Computed values

Crystal & Case & Method & Remark & Defect-induced shift of the same atom's O K-edge onset [eV] & O K-edge XAS centroid shift vs. the same atom in the defect-free structure [eV] \\
\hline
a-InGaZnO$_4$ (cooling rate 270 K/ps) & O atom (neighbours Zn at 2.00 Å (which has 4 O), In at 2.04 Å (5 O), Ga at 2.04 Å (5 O), In at 2.33 Å (5 O); 2.92 Å from the defect) at an O vacancy (charge 0; the missing O was bonded to 2 In and 2 Zn; nearest metals Zn at 1.7 Å, In at 1.9 Å, In at 2.1 Å, Zn at 2.6 Å and Zn at 3.2 Å) & LAK with a full core hole on r²SCAN geometries & such values missed their lab check; a learned potential made the glass & -0.88 & 0.03 \\